Simulation summary

2H-tantalum diselenide (P6_3/mmc), Al substitutional on Ta (Al_Ta), 1 in 8; r²SCAN+D3(BJ); a: 3.460 Å; c: 12.99 Å; avg. dopant–NN distance (6 neighbors): 2.597 Å; relative change in volume per atom: 0.809 %
Fe11Si5 (Pm-3m), Pb substitutional on Fe (Pb_Fe) (next to 8 Fe), 1 in 22; DFT (r2SCAN); a: 5.587 Å; avg. dopant–NN distance (8 neighbors): 2.502 Å; relative change in volume per atom: 2.790 %
CdHg2Te3 (Cc), Zn substitutional on Cd (Zn_Cd), 1 in 6; DFT (r2SCAN); a: 8.011 Å; unit cell dimension b: 13.89 Å; c: 8.005 Å; avg. dopant–NN distance (4 neighbors): 2.675 Å; relative change in volume per atom: -1.218 %
SrLa2 (I4/mmm); DFT (r2SCAN); a: 3.851 Å; c: 17.21 Å; density: 4.756 g/cm^3; average distance from each atom to its closest neighbor: 3.713 Å; minimum interatomic distance: 3.644 Å
Fe3Sn7 (Im-3m); DFT (r2SCAN); a: 9.168 Å
Nb8V (I4/mmm), W substitutional on Nb (W_Nb) (14-fold site), 12.5% W; DFT (r2SCAN); a: 9.779 Å; c: 3.245 Å; avg. dopant–NN distance (14 neighbors): 2.974 Å; relative change in volume per atom: -1.601 %
Hg7ZnTe8 (Amm2), Al substitutional on Hg (Al_Hg) (site 2 of 4), 1 in 14; DFT (r2SCAN); a: 4.590 Å; unit cell dimension b: 18.42 Å; c: 13.06 Å; avg. dopant–NN distance (4 neighbors): 2.669 Å; relative change in volume per atom: -0.114 %
NbTi2SnS8 (C2); r²SCAN+D3(BJ); a: 11.47 Å; unit cell dimension b: 7.052 Å; c: 6.090 Å
BiNbO4 (bismuth niobate) (C2/c), Mo substitutional on Nb (Mo_Nb), 1 in 4; DFT (r2SCAN); a: 7.161 Å; unit cell dimension b: 11.26 Å; c: 5.073 Å; avg. dopant–NN distance (4 neighbors): 1.873 Å; relative change in volume per atom: 0.027 %
24R-SiC (R3m), Ge substituting for C (site 3 of 8), 3.12% Ge; DFT (r2SCAN); a: 3.105 Å; c: 60.96 Å; avg. dopant–NN distance (4 neighbors): 2.139 Å; relative change in volume per atom: 2.633 %
VNi5 (C2/m); DFT (r2SCAN); a: 7.891 Å; unit cell dimension b: 3.454 Å; c: 4.980 Å; density: 8.912 g/cm^3; average distance from each atom to its closest neighbor: 2.446 Å; lattice parameter β (conventional cell): 109.0 °
NaPS3 (P2_1/m), Se substitutional on S (Se_S) (site 1 of 5), 1 in 24; hybrid DFT (HSE06); a: 6.868 Å; unit cell dimension b: 8.048 Å; c: 9.149 Å; ⟨dNN⟩ at the dopant site: 2.140 Å; relative change in volume per atom: 0.003 %
HfZr2Pt4Sb4 (Fmm2); DFT (r2SCAN); a: 9.010 Å; unit cell dimension b: 9.011 Å; c: 12.53 Å
Ti3AlC2 (P63/mmc), Fe substituting for Al, 1 in 8; DFT (r2SCAN); a: 3.065 Å; c: 18.62 Å; avg. dopant–NN distance (12 neighbors): 2.972 Å; relative change in volume per atom: -0.346 %
Ta2RuSi2 (C2/m), Zr substitutional on Ta (Zr_Ta) (10-fold site), 1 in 12; DFT (r2SCAN); a: 9.797 Å; unit cell dimension b: 3.866 Å; c: 9.093 Å; avg. dopant–NN distance (10 neighbors): 2.808 Å; relative change in volume per atom: 0.930 %
Ba5Ag (P4/mmm), Mg substitutional on Ag (Mg_Ag), 1 in 4; DFT (r2SCAN); a: 4.285 Å; c: 18.22 Å; avg. dopant–NN distance (8 neighbors): 3.670 Å; relative change in volume per atom: 1.935 %